The band of the O-H stretch of OH bonded to Si (one mode per cell) at the reacting site after the step O-HfI3* + H → O-HfI2* + HI (earlier: HfI4 binds at O-H and loses I as HI) on Q³ α-cristobalite SiO2(101) surface (4.9 SiOH nm⁻²) (lateral cell size 1.6 nm²) was studied in GGA-PBEsol (remark: such values missed their lab check in r2SCAN+rVV10; the product may have lower forms), where its harmonic wavenumber equals 3695 cm^-1.